We ran PBE on the (010) surface of ordered Ga0.5Al0.5P0.75As0.25 [Cm] (7.8 Å film) and found that its ionization potential (IP) is 5.6 eV. When the (010) surface of TaNbO5 [P2_1/m] (5.7 Å film) is calculated with r2SCAN+D3(BJ)-ATM, the ionization potential (IP) is 6.5 eV. We ran revTPSS on the (010) surface of YSc4N5 [Immm] (9.2 Å film) and found that its ionization potential (IP) is 3.3 eV. In the lab, GaS (P63/mmc) shows an ionisation energy of 6.5 eV. We ran PBE+D3(BJ) on a 2D sheet of β-GaS (3 layers) and found that its ionization potential (IP) is 5.9 eV. Measurements on AlN (P63mc) find an ionisation energy of 9.5 eV (air-exposed epitaxial film, unchanged after sputter and anneal, synchrotron ARUPS). When the (110) surface of AlN [F-43m] (4.7 Å film) is calculated with SCAN, the ionization potential (IP) is 5.4 eV. We ran PBE on the (10-10) surface of CuH [P63mc] (12.2 Å film) and found that its ionization potential (IP) is 4.4 eV. We ran PBE+D3(BJ) on a sheet of In2SeS [Cm] (2 layers) (remark: doubtful) and found that its ionization potential (IP) is 5.9 eV. When the (11-20) surface of TlInS2-II (7.7 Å film) is calculated with PBE, the ionization potential (IP) is 5.5 eV. When a (110)-oriented film of InP (about 8 Å thick, with As for the outermost P) is calculated with PBE0@PBE, the ionization potential (IP) is 5.6 eV. We ran r2SCAN+D3(BJ) on the (100) surface of alpha-CdSO4 (13.0 Å film) and found that its ionization potential (IP) is 7.9 eV. When the (110) surface of CsTlClI [P4mm] (14.1 Å film) is calculated with PBE, the ionization potential (IP) is 5.0 eV. We ran PBE+D3(BJ) on a 2D sheet of W2MoS5Se [Cm] (2 layers) (remark: doubtful) and found that its ionization potential (IP) is 5.4 eV. When the (11-20) surface of ordered Hg0.25Mg0.75S0.5Se0.5 [P3m1] (10.4 Å film) is calculated with LDA, the ionization potential (IP) is 6.1 eV. We ran PBE on the (110) surface of InN [F-43m] (10.6 Å film) and found that its ionization potential (IP) is 5.1 eV. We ran PBE on a 2D sheet of MgSn5O6 (remark: doubtful) and found that its ionization potential (IP) is 5.4 eV. When a 2D sheet of BiSb3Se3Te3 [Pm] (2 layers) is calculated with PBE+D3 (remark: doubtful), the ionization potential (IP) is 4.6 eV. We ran HSE06 on the (11-20) surface of GeSi2 [P3m1] (7.8 Å film, hydrogen-capped) and found that its ionization potential (IP) is 5.1 eV. We ran HSEsol on the (010) surface of Sn2Si3CGe4 [Cm] (3.9 Å film) and found that its ionization potential (IP) is 5.3 eV. When the (100) surface of BiVO4 [P4/nbm] (8.4 Å film) is calculated with PBE, the ionization potential (IP) is 7.0 eV. We ran HSE06@PBE on the (11-20) surface of high-pressure rhombohedral KO3Cl (11.4 Å film) and found that its ionization potential (IP) is 7.5 eV. We ran PBE0@PBE on the (010) surface of ordered Sn0.5Si0.5O2 [Cmmm] (9.6 Å film) and found that its ionization potential (IP) is 8.6 eV. We ran revPBE+D3(BJ) on a sheet of InGa2AlS6 [Cm] (1 layer) (remark: doubtful) and found that its ionization potential (IP) is 6.1 eV. Experimentally, AlAs (F-43m) has an ionisation energy of 6 eV. When the (110) surface of cubic AlAs (16.1 Å film) is calculated with HSE06@PBE, the ionization potential (IP) is 5.7 eV. We ran PBE on the (10-10) surface of ordered Na0.75Li0.25I [R-3m] (5.2 Å film) and found that its ionization potential (IP) is 5.7 eV.